DFT results

LiZnHB2O5 (P1) by HSE06 => magnetization M 0.0 μB/atom